First-principles data

FeB-type titanium monosilicide (Pnma) | rev-vdW-DF2 (remark: doubtful: it includes the strain energy of another functional's geometry) | ΔH_f -0.76 eV/atom; vs experiment: formation enthalpy = -39.2 kcal/mol, or -0.85 eV/atom (298 K)
SnMn6MgGe5 (P-6m2) | DFT-LDA (remark: doubtful: it includes the strain energy of another functional's geometry) | ΔH_f -0.04 eV/atom
NiPtCoFe (Cm) | TPSS (remark: doubtful: it includes the strain energy of another functional's geometry) | ΔH_f -0.06 eV/atom
Mo2W2Te3SSe4 (Pm) | PET-OMAD-S+D3(BJ) (machine-learned potential) | ΔH_f -0.49 eV/atom
AgMg2 (I4/mmm) | SevenNet-0 (machine-learned potential) | ΔH_f -0.16 eV/atom
GaAlIn4Se6, 2D slab | PET-MAD-S 1.6 (machine-learned potential) | ΔH_f -0.69 eV/atom
CoMnAs (Pmm2) | DFT-LDA (remark: doubtful: it includes the strain energy of another functional's geometry) | ΔH_f -0.09 eV/atom
PbCs2GeI6 (Fm-3m) | GGA-PBEsol | ΔH_f -1.10 eV/atom
Cr8CN3 (C222) | MACE-MPA-0 (machine-learned potential) | ΔH_f -0.26 eV/atom
CdZnNCl (R3m) | MACE-MPA-0 (machine-learned potential) | ΔH_f -0.20 eV/atom
Bi3SbSe3Te3 (Pm), 2D slab, 1-layer slab | PBE+D3 (remark: doubtful: it includes the strain energy of another functional's geometry) | ΔH_f -0.19 eV/atom
Cs2Se3 (Cmc21) | rSCAN (remark: doubtful: it includes the strain energy of another functional's geometry) | ΔH_f -0.95 eV/atom
AlIn2Ga9Se12 (P31m) | DFT-LDA (remark: doubtful: it includes the strain energy of another functional's geometry) | ΔH_f -0.53 eV/atom
NbHf2C3 (Immm) | GGA-PBE (remark: doubtful: it includes the strain energy of another functional's geometry) | ΔH_f -0.87 eV/atom
PdSi (palladium monosilicide) (Pmmn) | r²SCAN+rVV10 (remark: doubtful: it includes the strain energy of another functional's geometry) | ΔH_f -0.47 eV/atom; vs experiment: PdSi (Pnma): formation enthalpy = -57.7 kJ/mol (298 K)
NiClI (R3m) | PBE+D3(BJ) | ΔH_f -0.52 eV/atom
TiZrSnS6, sheet | PET-OMAD-S (machine-learned potential) | ΔH_f -1.07 eV/atom
ordered Zr0.5Ti0.5N (R-3m) | PET-MAD-S 1.6 (machine-learned potential) | ΔH_f -1.93 eV/atom
TiHfS2Se2 (P2/m) | GGA-PBEsol (remark: doubtful: it includes the strain energy of another functional's geometry) | ΔH_f -1.35 eV/atom
Co8Nb3 (C2/m) | SevenNet-0 (machine-learned potential) | ΔH_f -0.14 eV/atom
Sn2SSe3 (P2/m) | RPBE+D3 (remark: doubtful: it includes the strain energy of another functional's geometry) | ΔH_f -0.39 eV/atom
ordered Si0.5Ge0.5 (Iba2) | r²SCAN | ΔH_f 0.19 eV/atom
Ni4Ir4Ge3Si5 (Pm) | PET-OMat-S (machine-learned potential) | ΔH_f -0.48 eV/atom
ordered In0.5Ga0.5Sb (Pmn21) | PET-OMAD-S (machine-learned potential) | ΔH_f -0.08 eV/atom